Ba3Ga2 (C2/c), (110) surface, 12.3 Å film
functional: DFT-HSE06
work function: 2.25 eV

β-Al2TiO5 (Cmcm), Sb substituting for Ti, 1 in 6
functional: WC
remark: doubtful: it includes the strain energy of another functional's geometry
substitution energy: 7.74 eV

AgPt3 (R-3m)
functional: r2SCAN+SOC
density of states within about 0.2 eV of the Fermi level: 1.038 states/eV per atom
mean Fermi velocity: 3.910 10⁵ m/s

ZnHf2 (I4/mmm), (100) face, 9.6 Å film
functional: DFT-PBEsol
surface energy: 2.08 J/m²